Calculated properties

crystal & space group & case & theory & weight fraction released as N2 in the first step [%] \\
\hline
ZnIn2GeN4 & Pmn21 & species: N2, start: crystal & DFT (r2SCAN) & 6.6 \\